Computed values

surface reaction CH₂* → CH* + H* on the Si-terminated MnP-type RhSi(011) surface (axes b < a < c) by rev-vdW-DF2 => C-H separation at the saddle point for the dissociating bond 1.74 Å, magnitude of the imaginary frequency at the transition state in the rigid-slab approximation 769 1/cm, q_ads(TS), net Bader charge -0.93 e, zero-point energy correction to the forward activation energy -0.15 eV
the reaction BHI2* → BI2* + H* on Cu(111) by harmonic transition-state theory on optB88-vdW//rev-vdW-DF2 (remark: the same calculation in rev-vdW-DF2 missed its lab check on barriers; only an estimate, as no saddle converged) => log10 of the forward rate constant in s⁻¹ at 200 °C 12.9, log10 of the forward rate constant in s⁻¹ at 300 °C 12.9, log10 of the forward rate constant in s⁻¹ at 400 °C 12.9, log10 of the backward rate constant in site⁻¹ s⁻¹ at 300 °C and unit coverages 9.0, reactive sticking coefficient at 300 °C (log10) 0.0
gas-phase ion-pair formation e⁻ + TiCp → Ti⁺ + Cp⁻ + e⁻ by ωB97M-V//ωB97X-D3(BJ) (remark: not checked against measurements; unsure, as CCSD(T) disagrees; a ground state's spin is unsure) => 0 K thermochemical limit for the reaction 8.20 eV
amorphous gallium zinc oxide with an atomic Ga:Zn ratio of 1:5, O atom (bonded to 1 Ga and 3 Zn; 2.68 Å from the defect) at an O vacancy holding two H (charge 0; as two H on metals; the missing O was bonded to 2 Ga and 1 Zn; nearest metals Ga at 1.7 Å, Zn at 1.9 Å, Ga at 2.9 Å, Zn at 3.4 Å and Zn at 3.6 Å) by HSE06 on r²SCAN geometries (remark: such values missed their lab check; a learned potential made the glass; includes a lasting rearrangement of the glass) => ¹⁷O NMR quadrupolar coupling parameter C_Q 4.37 MHz
SiH₂Cl* → SiH₂* + Cl* on the Mo/Si-terminated (110) surface of tetragonal MoSi₂ by optB88-vdW//rev-vdW-DF2 (remark: not checked against measurements) => ΔE_rxn (species adsorbed separately) -0.50 eV
gas-phase dissociative ionization e⁻ + OMCTS → C8H23O4Si4 (SMILES [CH2][Si]1(C)O[Si](C)(C)O[Si](C)(C)O[Si](C)(C)O1) + H⁺ + 2 e⁻, parent molecule: octamethylcyclotetrasiloxane by PBE0-D3(BJ)//ωB97X-D3(BJ) (remark: not checked against measurements) => 0 K thermochemical limit for the reaction 17.84 eV
quartz (SiO₂) (P3₂21, #154), interstitial H atom adjacent to a F substitutional on O, charge 0, C1 symmetry, local vibrational mode: the highest of 4, mainly a stretch of Si-H by r²SCAN => single-mode anharmonic fundamental ν01 2464 1/cm, first-overtone band position including anharmonicity 4883 1/cm, anharmonic fundamental ν01 after H → D isotopic substitution 1779 1/cm, frequency ratio r = ω_H/ωD including anharmonicity 1.386, percentage change in wavenumber from harmonic to anharmonic -1.9 %
single Ti atom on S-deficient freestanding monolayer 1H-WS₂, two neighbouring S atoms removed from the top surface, at the top of the penetration barrier by r²SCAN+rVV10 => height relative to the layer mid-plane (negative below) 0.32 Å, Ti Bader charge 1.19 e, m_Hirshfeld(Ti) 0.00 μ_B, spin moment of the whole cell (N↑ − N↓) 0 μ_B, shortest titanium–sulfur distance 2.36 Å, shortest titanium–tungsten distance 2.42 Å
Si, substitutional N, charge state -1, off-center N, free-carrier scattering neglected, defect concentration 1×10²⁰ cm⁻³ by HSE06 (partly with r²SCAN force constants) + T-matrix and Boltzmann transport (remark: the same calculation in r2SCAN missed its lab check on dopants that give free carriers; from a small supercell, whose images affect the defect strongly) => thermal conductivity (lattice part, 200 K) 104 W/(m K), thermal conductivity (lattice part, 400 K) 58.1 W/(m K), thermal conductivity (lattice part, 600 K) 42.0 W/(m K)
B(OH)₃ + C₄H₆O₆ = B(C₄H₄O₆)(OH) + 2 H₂O (aqueous), ligand, in any protonation state: L-tartrate by r²SCAN-D4/SMD//B3LYP-D4 with 12 explicit outer waters (remark: not checked against measurements, and ωB97M-V/SMD's mean absolute error on binding constants is 1.8 log units) => decimal logarithm of the equilibrium constant K at 25 °C -2.2
electron-induced dipolar dissociation (DD) of an isolated CaH molecule into Ca⁺ and H⁻ by PBE0-D3(BJ)//ωB97X-D3(BJ) (remark: not checked against measurements) => 0 K thermochemical limit for the reaction 7.22 eV
reactant complex (RC) for TiBr₄ + (CH₃)₃CNH₂ → Ti((CH₃)₃CNH)Br₃ + HBr (protolysis, gas phase), S = 0 by ωB97X-D3(BJ) => length of the Ti–Br bond that is cleaved in the reaction 2.37 Å, Mayer bond index of the Ti-Br bond that the reaction cleaves 1.11, length of the H–N bond that is cleaved in the reaction 1.02 Å, Mayer bond index of the H-N bond that the reaction cleaves 0.95, Ti-N bond distance (bond that forms during the reaction) 2.31 Å, Mayer bond order (MBO) of the Ti–N bond created during the reaction 0.43
K₂Ni₁₂As₇ (P-6, #174), crystal structure from r2SCAN by r²SCAN => areal ballistic conductance for transport normal to the (0001) plane 0.564 ×10¹⁵ S/m², areal ballistic conductance for transport normal to the (10-10) plane 0.241 ×10¹⁵ S/m², areal ballistic conductance for transport normal to the (11-20) plane 0.240 ×10¹⁵ S/m², areal ballistic conductance for transport normal to the (10-11) plane 0.520 ×10¹⁵ S/m²
CoSi₂ (Fm-3m, #225), Sn substitutional on Co by r²SCAN (remark: not checked against measurements) => formation energy relative to the most stable Sn site in the extreme Co-rich limit, where a native defect has zero formation energy 1.84 eV, formation energy relative to the most stable Sn site in the extreme Si-rich limit, where a native defect has zero formation energy 0.44 eV, formation energy relative to the most stable Sn site, at the midpoint of the chemical potential range 1.14 eV
isolated system of one neutral strontium atom and one neutral tungsten atom, spin-polarized (unrestricted), lowest state found by scalar-relativistic r²SCAN (remark: spin-contaminated, so the true ground state's may differ) => number of spin-up minus spin-down electrons with the atoms 1.5 Å apart 0.00, number of spin-up minus spin-down electrons with the atoms 1.6 Å apart 0.00, number of spin-up minus spin-down electrons with the atoms 1.8 Å apart 0.00, number of spin-up minus spin-down electrons with the atoms 2.4 Å apart 4
InGaZnO₄ in the amorphous phase, O atom (bonded to 1 In, 1 Ga and 1 Zn at 1.93 to 2.06 Å), quenched structure 6, no defects by LAK on r²SCAN geometries (remark: such values missed their lab check; a learned potential made the glass) => ¹⁷O NMR quadrupolar coupling parameter C_Q 4.34 MHz